We ran r²SCAN+rVV10 on the (11-20) face of CsFeGaF6 [P312] (8.1 Å film) and found that its ionisation energy is 4.27 eV.
We ran HSE on the (111) surface of Ir6Al2B [Fm-3m] (9.1 Å film) and found that its average DOS within approximately ±0.2 eV of the Fermi level is 0.559 states/eV per atom.
We ran SevenNet-l3i5 (machine-learned potential) on BaSr3Ir2O8 [Amm2] and found that its ω_max(Γ) of the simulation cell is 662.2 cm-1.
We ran r²SCAN+rVV10 on Y2Co2In [C2/c] and found that its magnetic moment per atom is 0.24 Bohr magnetons per atom.
When the (11-20) face of LuCuO2 [R-3m] (5.1 Å film) is calculated with AM05, the calculated minimum direct band gap is 1.952 eV.
We ran DFT-LDA on a neutral tellurium-on-selenium antisite defect (site 3 of 3) in Hf2Se3Te [P2/m] (24-atom cell, from the pure elements) (remark: doubtful: it includes the strain energy of another functional's geometry) and found that its formation energy is 0.72 eV.
When a hafnium-for-manganese substitution (next to 3 Al and 9 Mn) in rhombohedral Mn5Al8 (1 in 10) is calculated with r²SCAN, the lattice parameter along the a axis is 13.02 Å, the length of lattice vector c is 7.836 Å, the average distance from the dopant site to its 12 nearest neighbors is 2.746 Å and the volumetric strain based on volume per atom is 2.984 %.
We ran r²SCAN+rVV10 on a neutral tungsten vacancy (next to 3 S and 3 Te) in WMoSTe3 [P3m1] (48-atom cell) and found that its average outward breathing displacement of the defect's nearest neighbours is 0.014 Å and its maximum atomic displacement in the host lattice is 0.402 Å.
When an indium-for-vanadium substitution in UV2O6 [P-31m] (1 in 6) is calculated with PBEsol+SOC (remark: doubtful), the average DOS within approximately ±0.4 eV of the Fermi level is 0.634 states/eV per atom.
When Zn3V2O8 (trizinc divanadate) [R-3m] is calculated with r²SCAN, the heat of formation is -2.13 eV per atom.
We ran GGA-PBEsol on the (010) face of Nb5V [C2/m] (6.8 Å film) (remark: doubtful) and found that its average DOS within approximately ±0.2 eV of the Fermi level is 1.333 states/eV per atom.
When a neutral tantalum-on-molybdenum antisite defect in Ta7Mo [P2/m] (32-atom cell, Ta-rich) is calculated with GGA-PBEsol, the formation energy is -0.02 eV.
We ran mBEEF on the (110) face of Z phase (NbCrN) (10.6 Å film) and found that its average DOS within approximately ±0.2 eV of the Fermi level is 0.410 states/eV per atom.
When MgBe3Cd2Se6 [P1] is calculated with HSE, the heat of formation is -0.90 eV per atom.
When CsRbPdSe2 [Imm2] is calculated with r²SCAN, the V/N is 31.3 Å³/atom.
When the (110) face of MgAgBi [F-43m] (7.0 Å film) is calculated with HSE (remark: doubtful: it includes the strain energy of another functional's geometry), the surface energy per unit area is 0.54 J m-2.